First-principles data

Q: What does rev-vdW-DF2 give for CH3OH on Rh(111) with 1.3 hfac nm⁻² preadsorbed (1.57 nm² cell, hfac: hexafluoroacetylacetonate)?
A: The shortest O-Rh distance (adsorbate O, surface Rh) is 2.15 Å, the C-H bond length of the adsorbed species is 1.10 Å, the C-O bond length of the adsorbed species is 1.44 Å and the O-H bond length of the adsorbed species is 1.00 Å.